Calculated properties

ScGe₂TaO₈ [I-4m2], neutral H at an interstitial site, 24-atom cell by PBEsol => cell spin magnetic moment 0.926 μ_B
γ-H₄NI, neutral missing I atom, 48-atom cell by rVV10 => cell spin magnetic moment 0.926 μ_B, largest on-site spin moment 0.019 μ_B
UNCl [P4/nmm], substitutional S on the N site, 1 in 8 by HSEsol => cell spin magnetic moment 17 μ_B, largest on-site spin moment 1.735 μ_B
Al₇N₂As₅ [Cm], substitutional Cd on the Al site (site 4 of 4), 1 in 14 by PBEsol (remark: doubtful: it relaxed to a cell whose proportions differ from the given one's by over 8%) => cell spin magnetic moment 0.186 μ_B, largest on-site spin moment 0.027 μ_B
LaYO3 [P-6m2], neutral O vacancy, 30-atom cell by MS-PBEl (remark: doubtful: the moment doesn't fit the electron count, so bands are partly filled on this k-mesh) => cell spin magnetic moment 0.911 μ_B, largest on-site spin moment 0.093 μ_B
CaCoF5 [C2/c], Bi substituting for Ca, 1 in 4 by r²SCAN (remark: not the ground state) => cell spin magnetic moment 15 μ_B, largest on-site spin moment 3.070 μ_B
double perovskite MgLa₂GeO₆, neutral antisite Mg on the La sublattice, 30-atom cell by PBEsol => cell spin magnetic moment 1 μ_B, largest on-site spin moment 0.105 μ_B
inverse spinel Mg2TiO4 [Imma], N substituting for O (next to 3 Mg and 1 Ti), 1 in 16 by B3LYP => cell spin magnetic moment 1 μ_B, largest on-site spin moment 0.578 μ_B
La₂Co₂GeSi [P4mm], substitutional Ga on the Ge site, 1 in 4 by PBEsol => cell spin magnetic moment 1.857 μ_B, largest on-site spin moment 0.299 μ_B
Ca₂MnO₃ [P-3m1], substitutional In on the Mn site, 1 in 4 by PBEsol+SOC (remark: doubtful: the moment doesn't fit the electron count, so bands are partly filled on this k-mesh) => cell spin magnetic moment 14.85 μ_B, largest on-site spin moment 4.404 μ_B, maximum on-site orbital magnetic moment (absolute value) 0.002 μ_B
CaB₂GeO₆ [R-3], substitutional Bi on the Ge site, 1 in 4 by MS-PBEl => cell spin magnetic moment 1 μ_B, largest on-site spin moment 0.224 μ_B
K2NiF4-type Ca₂SiO₄, substitutional Ag on the Ca site, 1 in 10 by PBEsol => cell spin magnetic moment 1 μ_B, largest on-site spin moment 0.275 μ_B
Ca₄Al₆O₁₃ [I-43m], substitutional Fe on the Al site, 1 in 12 by LDA => cell spin magnetic moment 5 μ_B, largest on-site spin moment 3.522 μ_B
Ga2TeSe [P-6m2], Sb substituting for Te, 1 in 8 by r2SCAN+D3(BJ) (remark: doubtful) => cell spin magnetic moment 0.334 μ_B, largest on-site spin moment 0.025 μ_B
Cs2AcYS4 [P2/m], As substituting for S (next to 2 Ac and 1 Y), 1 in 16 by r²SCAN => cell spin magnetic moment 1 μ_B
Mg₅MnS₆ [C2/m], substitutional Bi on the Mn site, 1 in 4 by HSE06 (remark: doubtful) => cell spin magnetic moment 14 μ_B